trigonal ZrGe2O6 in P-31m | LDA (remark: doubtful) | hole effective mass mh* harmonically averaged over directions 1.842 m₀
AgAl3P2Te2 in P-4m2 | GGA-PBEsol | hole effective mass mh* harmonically averaged over directions 0.560 m₀ | arithmetic mean of the Voigt and Reuss shear moduli 25.31 GPa | Hill-averaged Young's modulus 67.32 GPa | stiffness matrix element C11 110.5 GPa | stiffness matrix element C12 33.03 GPa
monoclinic Pt4Se3S5 in Pm | rVV10 (remark: doubtful: the gap is so narrow that the bands may be inverted) | hole effective mass mh* harmonically averaged over directions 0.876 m₀
orthorhombic CsLuGaF7 in Amm2 | GGA-PBEsol (remark: doubtful) | hole effective mass mh* harmonically averaged over directions 3.655 m₀
tetragonal LaLuCu2O2Se2 in P4mm | PBEsol+U | hole effective mass mh* harmonically averaged over directions 0.464 m₀
CoPS in Pmn21 | MS2 | hole effective mass mh* harmonically averaged over directions 0.391 m₀
trigonal Bi2STeBr2 in P3m1 | rVV10 | hole effective mass mh* harmonically averaged over directions 1.118 m₀ | arithmetic mean of the Voigt and Reuss shear moduli 12.33 GPa | Hill-averaged Young's modulus 31.87 GPa | stiffness matrix element C11 52.09 GPa | stiffness matrix element C12 21.83 GPa
monoclinic W2MoS3Se3 in Cm | SCAN+rVV10 | hole effective mass mh* harmonically averaged over directions 0.770 m₀
rhombohedral GaAl2B2N5 in R3m | mTASK | hole effective mass mh* harmonically averaged over directions 0.726 m₀
CsTlZrBr6 in R3 | mTASK (remark: doubtful) | hole effective mass mh* harmonically averaged over directions 2.900 m₀
orthorhombic Rb2Na2Mg3ZnAs4 in Fmm2 | BLYP (remark: doubtful) | hole effective mass mh* harmonically averaged over directions 0.564 m₀
orthorhombic BaAg2HfSe4 in I222 | GGA-PBEsol | hole effective mass mh* harmonically averaged over directions 0.276 m₀ | arithmetic mean of the Voigt and Reuss shear moduli 9.40 GPa | Hill-averaged Young's modulus 25.93 GPa | VRH Poisson's ratio 0.379 | polycrystalline longitudinal sound velocity 2.717 km/s | vt (polycrystal) 1.200 km/s
hexagonal CsLiS in P-6m2 | MGGAC (remark: doubtful) | hole effective mass mh* harmonically averaged over directions 1.538 m₀
triclinic Na2Al2Se3S in P1 | MVS | hole effective mass mh* harmonically averaged over directions 1.726 m₀
triclinic Al4Se3S3 in P1 | r²SCAN | hole effective mass mh* harmonically averaged over directions 1.236 m₀ | ω_max(Γ) of the simulation cell 446.4 cm⁻¹ | mixing enthalpy with respect to Cc Al2Se3 and Cc Al2S3 5.448 meV atom⁻¹
monoclinic CsRb2AuC4N4 in Cc | r2SCAN+D3(BJ)-ATM (remark: doubtful) | hole effective mass mh* harmonically averaged over directions 7.955 m₀
rhombohedral MgGe3S2Se2 in R-3m | GGA-PBEsol | hole effective mass mh* harmonically averaged over directions 0.222 m₀ | arithmetic mean of the Voigt and Reuss shear moduli 45.92 GPa | Hill-averaged Young's modulus 113.1 GPa | stiffness matrix element C11 128.9 GPa | stiffness matrix element C12 36.29 GPa
tetragonal AuBiO4 in I-4 | optB88-vdW (remark: doubtful) | hole effective mass mh* harmonically averaged over directions 2.122 m₀
tetragonal LiLu2AuO2Te2 in P-4m2 | TASK (remark: doubtful) | hole effective mass mh* harmonically averaged over directions 0.467 m₀
Ba4BiSb3O10 in P1 | HSE | hole effective mass mh* harmonically averaged over directions 1.644 m₀ | arithmetic mean of the Voigt and Reuss shear moduli 21.39 GPa | Hill-averaged Young's modulus 54.54 GPa | ω_max(Γ) of the simulation cell 669.4 cm⁻¹ | mixing enthalpy with respect to P21/c Ba2Bi2O5 and P21/c Ba2Sb2O5 -9.617 meV atom⁻¹ | VRH Poisson's ratio 0.275
rhombohedral SrCaS2 in R-3m | r²SCAN | hole effective mass mh* harmonically averaged over directions 0.542 m₀ | arithmetic mean of the Voigt and Reuss shear moduli 38.39 GPa | Hill-averaged Young's modulus 93.91 GPa | stiffness matrix element C11 104.4 GPa | stiffness matrix element C12 29.09 GPa
Ag3NbO4 in Imm2 | GGA-PBEsol (remark: doubtful) | hole effective mass mh* harmonically averaged over directions 1.450 m₀
tetragonal Li2BaAsP in I4mm | r²SCAN | hole effective mass mh* harmonically averaged over directions 0.462 m₀
tetragonal Mg3BeN2O in P4/mmm | HSE (remark: doubtful) | hole effective mass mh* harmonically averaged over directions 1.127 m₀
trigonal MgHg2Zn3Te6 in P3m1 | r²SCAN | hole effective mass mh* harmonically averaged over directions 0.221 m₀
rhombohedral BaSrI2Cl2 in R3m | r2SCAN+D3(BJ)-ATM | hole effective mass mh* harmonically averaged over directions 1.102 m₀ | ω_max(Γ) of the simulation cell 151.3 cm⁻¹
monoclinic LaAlTa2O8 in P2/m | r2SCAN+rVV10 | hole effective mass mh* harmonically averaged over directions 2.150 m₀
tetragonal MgAl2GeN4 in I-42m | OFR2 (remark: doubtful) | hole effective mass mh* harmonically averaged over directions 0.706 m₀
Cu2ZnI3Cl in Cm | GGA-PBEsol | hole effective mass mh* harmonically averaged over directions 0.605 m₀ | arithmetic mean of the Voigt and Reuss shear moduli 13.34 GPa | Hill-averaged Young's modulus 34.74 GPa | ω_max(Γ) of the simulation cell 239.7 cm⁻¹ | mixing enthalpy with respect to P-42m Cu2ZnI4 and P-42m Cu2ZnCl4 14.84 meV atom⁻¹ | VRH Poisson's ratio 0.302
MgGa2Te3Se in P1 | LDA | hole effective mass mh* harmonically averaged over directions 0.301 m₀
orthorhombic BaZrS3 in Cmmm | GGA-PBEsol | hole effective mass mh* harmonically averaged over directions 0.475 m₀
triclinic MgBeSnPbP2As2 in P1 | r²SCAN | hole effective mass mh* harmonically averaged over directions 0.159 m₀ | ω_max(Γ) of the simulation cell 534.8 cm⁻¹ | mixing enthalpy with respect to P1 MgBeSn2P2As2 and P1 MgBePb2P2As2 -5.091 meV atom⁻¹